DFT results

Compound & Space group & Case & Functional & Remark & Result \\
\hline
a-Si3N4 with 4.3 NH2/nm² and 4.3 NH/nm² & - & reaction N-H* + MoCl5 → N-MoCl4* + HCl at a full inhibitor layer of trichloro(propyl)silane (bound by Si(nPr)Cl3 + H* → SiC3H7Cl2* + HCl; 2.6 per nm²), 1.16 nm² supercell, gas pressure 10 Pa & transition-state theory on HSE06-D3(BJ)//r²SCAN+rVV10 & not checked against measurements; from a constrained structure, not a true saddle; its edge-sharing tetrahedra may be unusually reactive; one patch of a glass that a learned potential made; the slab has a lower form; with estimated vibrations & log10 of the backward rate constant (s⁻¹) at 400 °C 11.3; log10 of the reaction probability per surface collision at 400 °C -13.3 \\
polar orthorhombic (Pca21) Hf0.5Zr0.5O2 with In on 6.25% of the cation sites and Ta on 6.25% of the cation sites & - & stress-free, one quasi-random Hf14Zr14In2Ta2O64 cell & r²SCAN+rVV10 & - & cell volume normalized per cation site 33.44 Å^3; avg. polar displacement of anions vs. ideal fluorite lattice sites 0.286 Å \\
bare anatase TiO2(101) & - & etch step CCl4(g) → CCl3 (near the surface, with no covalent bond to it) + Cl (on 1 Ti), where the CCl3 is held as a cation (CCl4 breaking its C-Cl bond), 1.16 nm² cell & r²SCAN+rVV10 & not checked against measurements; the saddle may be that of another motion & forward activation barrier starting from the adsorbed reactant 1.23 eV; energy of the TS referenced to the separated reactants 0.63 eV; reverse reaction barrier 0.16 eV; overall activation energy, taken as the largest climb from any state to a later one 1.23 eV \\
gaseous Cu(acac)(PF3) & - & name: (acetylacetonato)(trifluorophosphine)copper & binary-encounter-Bethe (BEB) theory on Hartree-Fock orbitals with an ωB97M-V threshold & not checked against measurements; Hartree-Fock's electronic state may differ from DFT's & ionization rate constant Kiz for Maxwellian electrons at Te = 2 eV 4.2e-16 m³/s; ionization rate constant Kiz for Maxwellian electrons at Te = 3 eV 2.9e-15 m³/s; ionization rate constant Kiz for Maxwellian electrons at Te = 5 eV 1.9e-14 m³/s; ionization rate constant Kiz for Maxwellian electrons at Te = 10 eV 1.1e-13 m³/s \\
baddeleyite-type hafnium oxide & - & Mo(i) defect, charge +2, spin 1, about Ci symmetry, nucleus: O with 4 Hf at 2.18 to 2.44 Å and 1 Mo at 2.37 Å, 2.37 Å from the atom with the most spin, mean of 2 alike & r²SCAN on HSE06 geometries & the ground state is unsure & ¹⁷O CQ -3.30 MHz; local spin population from Voronoi analysis 0.014 electrons \\
bare (0001)-oriented cobalt surface & - & surface Co atom (bonded to 9 Co, and to 2 F of the adsorbate; 0.1 Å above the adsorbate-free surface's top heavy atom) beside reacted XeF2 (split into Xe (with no bond to the surface) and 2 × F (on Co)), areal coverage of 1.19 per square nanometer & r²SCAN+rVV10 & other products may be lower & min. Co-Co bond distance 2.44 Å; longest Co–Co bond 2.60 Å; length of the Co-F bond to the adsorbed species 2.06 Å \\
Cu (111), bare & - & reaction HfCp(NMe2)3 → Hf(C5H5)(NMe2)2* + NMe2* (HfCp(NMe2)3 = (cyclopentadienyl)tris(dimethylamido)hafnium) at a full inhibitor layer of 1,2,4-triazole (bound by triazole → C2H2N3* + ½ H2; 5.4 per nm²), 1.48 nm² supercell, gas pressure 10 Pa & transition-state theory on rev-vdW-DF2//r²SCAN+rVV10 & not checked against measurements; a lower path may exist; an unconfirmed saddle; the inhibitors move aside, over an unknown barrier; with estimated vibrations & log10 of the rate constant from the adsorbed state in s⁻¹ at 250 °C -14.9 \\
NaBi & P4/mmm & r2SCAN structure & r2SCAN meta-GGA & without dispersion, so weakly bound layers or chains may lie too far apart; the lattice has imaginary phonons at 295 K in one or more functionals & specific Sharvin conductance, (001) plane 0.227 ×10¹⁵ S/m²; specific Sharvin conductance, (100) plane 0.656 ×10¹⁵ S/m²; specific Sharvin conductance, (110) plane 0.747 ×10¹⁵ S/m²; specific Sharvin conductance, (101) plane 0.560 ×10¹⁵ S/m²; specific Sharvin conductance, (111) plane 0.695 ×10¹⁵ S/m² \\
adsorbed CH3O on Si-terminated NiSi2(111) & - & - & RPBE//rev-vdW-DF2 & the same calculation in rev-vdW-DF2 missed its lab check & formation energy taking CH4(g), H2O(g) and H2(g) as reference states 0.43 eV \\
vapor-phase elimination of atomic Br from TeOBr to give TeO & - & - & r²SCAN-D4//ωB97X-D3(BJ) & not checked against measurements & bond cleavage energy at 0 K 2.16 eV \\
missing C atom near the interface of SiO2 on the polar faces of 4H-SiC & - & site bound to 4 Si in 4H-SiC, 1.3 Å from interface 1, where its (0001) silicon face meets SiO2 & HSE06 hybrid DFT & one site in one model; a metastable level; this method missed its lab check & Et − Ev (-1/-2), 4H-SiC 2.72 eV; thermodynamic charge-transition level ε(-1/-2) below the conduction-band minimum of 4H-SiC 0.42 eV; E(-1/-2) − EV, with EV of amorphous SiO2 4.88 eV; separation between the amorphous SiO2 conduction-band edge and the -1/-2 trap level, EC − Et 2.59 eV \\
O-deficient, Ca-doped monoclinic HfO2 (P21/c), 3.12% of cation sites holding Ca and 1.56% of O sites empty for charge neutrality & - & coherent with the (001) plane of the polar phase at -3% biaxial strain, in its own most stable orientation, one SQS supercell (Hf31CaO63) & DFT-LDA & not checked against measurements & energy referenced to the polar Pca21 film -29.8 meV per formula unit \\
gas-phase dissociative electron attachment e⁻ + SiMe2(nPr) → SiMe(nPr)⁻ + CH3 & - & - & B2GP-PLYP-D3(BJ)//ωB97X-D3(BJ) & not checked against measurements & thermodynamic threshold (T = 0 K) 2.21 eV \\
an interstitial N2 molecule in amorphous In-Ga-Zn oxide (In:Ga:Zn = 5:1:3) & - & mean over sites beside voids, Fermi level at the conduction band minimum, against N2 gas & DD-PBE0 & a learned potential made the glass; not checked against measurements; without dispersion & formation energy in charge state 0 1.54 eV \\
alpha-alumina & R-3c, no. 167 & N(i) defect, charge +2, spin 1/2, about C1 symmetry, nucleus: Al with 6 O at 1.84 to 2.03 Å, 2.6 Å from the atom with the most spin & HSE06 hybrid DFT & a lower, rearranged state exists & ²⁷Al CQ 4.97 MHz; EFG asymmetry parameter η 0.56; local spin population from Voronoi analysis 0.005 electrons; s-projected spin magnetization within the atom's PAW sphere 0.002 electrons; Np↑ − Np↓ in the atom's PAW sphere 0.002 electrons; d contribution to the site's PAW-sphere spin magnetisation 0.001 electrons \\
the gas-phase ion-pair formation e⁻ + NiOCl → NiCl⁺ + O⁻ + e⁻ & - & - & B2GP-PLYP-D3(BJ)//ωB97X-D3(BJ) & not checked against measurements & thermodynamic threshold (T = 0 K) 10.94 eV \\
non-crystalline In–Ga–Zn oxide with [In]:[Ga]:[Zn] = 1:3:2 & - & O atom (neighbours Ga at 1.81 Å (which has 4 O), Zn at 1.96 Å (4 O), In at 2.11 Å (5 O)), defect-free, melt-quenched sample 2 & r2SCAN meta-GGA & not checked against measurements; a learned potential made the glass & initial-state ΔBE(O 1s) vs. the O mean in the defect-free film -0.84 eV \\
monoclinic ZrO2 & P21/c & Ti on Zr's site & DD-RSH-CAM & this method missed its lab check on levels & ZPL energy for hole capture by the -1 charge state 4.12 eV; lattice reorganization energy λ (h⁺ capture, initial q = -1) 1.15 eV; avg. phonon energy (h⁺ capture at q = -1) 73 meV; lower limit of the Huang-Rhys parameter for hole capture at q = -1 15.7; classical hole capture barrier from the configuration coordinate diagram (initial charge -1) 1.91 eV; peak photon energy emitted if hole capture by the -1 charge state is radiative 2.97 eV \\
isolated In adatom on an unsupported 1T-PtSe2 monolayer & - & - & rev-vdW-DF2 & not checked against measurements & binding energy of the free neutral atom to the sheet (positive if bound) 1.75 eV \\
rutile TiO2 with 1 Mg for Ti and 1 O vacancy in 8 formula units & - & lowest arrangement found, (101) film clamped to the lattice of MoO2, space group P1, the ideal rutile cell's axes & DFT-LDA & not checked against measurements; for one orientation of the dopants; undoped rutile TiO2 comes out much too soft; includes local shifts around the defects & avg. Ti polar shift ∥ a 0.017 Å; average Ti polar off-centering along b 0.006 Å; average polar displacement of Ti along c 0.095 Å \\
ZrO2:(Gd,Nb) in the polar Pca2₁ phase, on 3.12% and 3.12% of cation sites respectively & - & fully relaxed (zero stress), one Zr30GdNbO64 SQS realization, single ferroelectric domain, Voigt axes 1 ∥ long lattice vector and 3 ∥ P counted from fluorite & r2SCAN meta-GGA & not checked against measurements & elastic stiffness C11 336 GPa; elastic stiffness C22 380 GPa; elastic stiffness C33 371 GPa; elastic stiffness C23 124 GPa; elastic stiffness C13 97 GPa; elastic stiffness C12 129 GPa \\
aqueous half-reaction [MoOF3(OH)(H2O)]⁻ + e⁻ ⇌ [MoF3(OH)3]²⁻ & - & - & ωB97M-V/SMD//B3LYP-D4 with no outer waters and a literature proton hydration energy & this method missed its lab check; the method's mean absolute error on like measurements is 0.49 V; a species may have a lower form & standard reduction potential on the SHE scale -0.90 V \\
gas-phase reaction InH2(hmds) → InH2 + hmds & - & hmds: bis(trimethylsilyl)amido & a collision-limit estimate on ωB97M-V//PBE0-D3(BJ) & not checked against measurements & log10 of an upper bound on the high-pressure rate constant in s⁻¹ at 200 °C -18.9; log10 of an upper bound on the high-pressure rate constant in s⁻¹ at 300 °C -12.2; log10 of an upper bound on the high-pressure rate constant in s⁻¹ at 400 °C -7.6 \\
RhSi (rhodium silicide) & Pnma, no. 62 & Al(Rh) defect & r2SCAN meta-GGA & - & relaxation volume V_rel calculated with a supercell of 192 lattice sites 3.3 Å^3; d_min(defect–Si) 2.50 Å; off-centre displacement of the Al defect atom from its site 0.17 Å; Bader charge on the Al point-defect atom 2.08 e \\
cubic rocksalt (B1) AlN with calcium and hafnium substituting 8.33% and 8.33% of the cations, respectively & - & 0 GPa, Al40Ca4Hf4N48 quasirandom supercell, single configuration & DFT-LDA & the same calculation in HSE06 missed its lab check & theoretical E_gap (counting any defect levels) 2.09 eV \\
wurtzite BeO & - & stress-free, single domain & DFT (PBEsol) & not checked against measurements & d33 1.0 pm/V; d31 -0.6 pm/V; d15 -0.6 pm/V; film piezoelectric modulus d33,f under substrate clamping, along c 0.78 pm/V \\
CHF2 + H⁻ channel of DEA to gaseous CH2F2 & - & - & B2GP-PLYP-D3(BJ)//ωB97X-D3(BJ) & not checked against measurements & thermodynamic threshold (T = 0 K) 3.70 eV \\
W2 cluster adsorbed on monolayer WSe2 & - & without surface reaction & r²SCAN+rVV10 & this method missed its lab check; rests on an intact structure that is metastable against reacting with the surface & energy of the heaped or upright form less the flat-lying form 0.04 eV \\
the Σ59 (553)[1-10] symmetric tilt grain boundary in rock-salt TiC & - & - & r2SCAN meta-GGA & not checked against measurements & GB energy 2.516 J m⁻²; Vxs/A 0.41 Å \\
clean Si(001)-2x1 & - & reaction BH3(g) → BH2* + H* (dissociative adsorption; BH2 goes to the Ge atom and H to the Si atom) at neighbouring atoms of two dimers in one row (bare Si and bare Ge), cell cross-section 2.36 nm² parallel to the surface & RPBE//r²SCAN+rVV10 & not checked against measurements & E_ads of the unreacted molecule (negative = bound) -1.63 eV; energy of reaction, from isolated reactants to product -0.82 eV \\
w-AlN with 33.3% Sc on the cation sublattice, ordered as complete columns parallel to c & - & no applied stress or strain, Al32Sc16N48 cell, mono-domain & r2SCAN meta-GGA & - & e33 2.31 C/m2; e31 -0.71 C/m2; e15 -0.25 C/m2; e31,f -2.01 C/m2 \\
substitutional S at the W site 5.1 Å below the Si-terminated (112) surface of tetragonal WSi2 & - & S shifts off the site during geometry optimization & r²SCAN+rVV10 on rescaled rev-vdW-DF2 geometries & the same calculation in rev-vdW-DF2 missed its lab check on pure metals & substitution energy ΔE_sub (S reservoir: H2S gas minus H2, W reservoir: solid W) 4.74 eV \\